Simulation summary

compound & space group & case & functional & strain energy [meV/atom] & mean in-plane stress σ∥ (positive = tensile) [GPa] \\
\hline
trigonal Ga2AlP3 & No. 156 & +2% biaxial strain in the (0001) plane, other dimensions held & CHGNet 0.3.0 (machine-learned potential) & 8.609 & 3.127 \\